Calculated properties

[LC-ωPBE-D3(BJ)/SMD//B3LYP-D4] H3PO4-induced cleavage of the In-O bond in the In(OH)2(H2O)-OGa(OH)2(H2O) cluster model of an In, Ga, Zn or Sn oxide (e.g. IGZO or ITO), in aqueous solution, 3 further explicit waters, etchant at 1 mol/L, an alternative to the lowest path found, a path on which the metal first binds the new group (remark: this method missed its lab check; the metal has fewer neighbors than in many solids, so may react far more easily than its film; the metal may hold too few waters; ωB97M-V's barriers on metals are below measured ones; forms with a further bridge, which can be much lower, were left out): Gibbs free energy barrier at 25 °C (largest rise from the reactants or any preceding minimum) = 45.3 kJ/mol
[ωB97M-V/C-PCM//B3LYP-D4] aqueous cleavage of the Si-N bond of the silicon oxynitride cluster model Si(OSiH3)2(NH2)-NHSiH3 by F⁻ with NH4⁺, 3 further explicit waters, etchant at 1 mol/L, its parts already together, an alternative to the lowest path found, associative path (remark: this method missed its lab check; ωB97M-V's Si-N barriers are far below those from measured etch rates): Gibbs free energy barrier at 25 °C (largest rise from the reactants or any preceding minimum) = 52.4 kJ/mol
[LC-ωPBE-D3(BJ)/SMD//B3LYP-D4] oxidation of the Si–H bond in SiH(OH)2-H by peracetic acid in aqueous solution, 3 further explicit waters, etchant at 1 mol/L, an alternative to the lowest path found, multistep oxidation (remark: this method missed its lab check): Gibbs free energy barrier at 25 °C (largest rise from the reactants or any preceding minimum) = 120.3 kJ/mol
[r2SCAN-D4/SMD//B3LYP-D4] Si–Si cleavage step in silicon wet etching by aqueous HF2⁻ with NH4⁺ (cluster model SiH2(OH)-SiH3), 3 further explicit waters, etchant at 1 mol/L, its parts already together, associative path (remark: this method missed its lab check; rough, as its top isn't a saddle): Gibbs free energy barrier at 25 °C (largest rise from the reactants or any preceding minimum) = 70.9 kJ/mol, log10 of the Eyring rate constant per bond (s⁻¹) at 25 °C and 1 M preassociated etchant = 0.4
[LC-ωPBE-D3(BJ)/SMD//B3LYP-D4] the aqueous cleavage of the Mo-O bond of MoO2(OH)-OMoO2OH (a cluster model of MoO3) by H3PO4, 3 further explicit waters, etchant at 1 mol/L, a path on which the metal first binds the new group (remark: this method missed its lab check; the metal has fewer neighbors than in many solids, so may react far more easily than its film; the metal may hold too few waters; ωB97M-V's barriers on metals are below measured ones; forms with a further bridge, which can be much lower, were left out): Gibbs free energy barrier at 25 °C (largest rise from the reactants or any preceding minimum) = 34.7 kJ/mol, log10 of the per-bond transition state theory rate in s⁻¹ at 25 °C in 1 M etchant = 6.7
[LC-ωPBE-D3(BJ)/SMD//B3LYP-D4] aqueous oxidation of the Si-H bond of SiH-H on an edge of a ten-atom cage cut from silicon and capped with H, as on a (100) face (a cluster model of silicon) by ClO⁻, 3 further explicit waters, etchant at 1 mol/L, multistep oxidation (remark: this method missed its lab check; only the oxidant's O transfer was searched, and its Cl transfer may be much faster): Gibbs free energy barrier at 25 °C (largest rise from the reactants or any preceding minimum) = 123.7 kJ/mol, log10 of the per-bond transition state theory rate in s⁻¹ at 25 °C in 1 M etchant = -8.9
[ωB97M-V/SMD//B3LYP-D4] OH⁻ attack on an In(OH)2(H2O)-PH2 cluster representing InP with In–P bond rupture in aqueous medium, 1 further explicit water, etchant at 1 mol/L, an alternative to the lowest path found, hydrolysis (remark: this method missed its lab check; the vibrations don't confirm a saddle; the metal has fewer neighbors than in many solids, so may react far more easily than its film; the metal may hold too few waters; with so few waters the barrier may be far off; ωB97M-V's barriers on metals are below measured ones): Gibbs free energy barrier at 25 °C (largest rise from the reactants or any preceding minimum) = 121.6 kJ/mol
[ωB97M-V/SMD//B3LYP-D4] the aqueous cleavage of the Si-N bond of Si(NH2)(OH)2-N(SiH3)2 (a cluster model of silicon nitride) by two HF, 3 further explicit waters, etchant at 1 mol/L, its parts already together, an alternative to the lowest path found, associative path (remark: this method missed its lab check; ωB97M-V's Si-N barriers are far below those from measured etch rates): Gibbs free energy barrier at 25 °C (largest rise from the reactants or any preceding minimum) = 36.4 kJ/mol